First-principles data

At the SevenNet-0 (machine-learned potential) level, Li2InFeO4 [I-4m2] shows an elastic stiffness constant C44 of 65.49 GPa.
According to MACE-MPA-0 (machine-learned potential), Al₂NP [R3m] has a mean atomic volume of 15.2 Å³ per atom.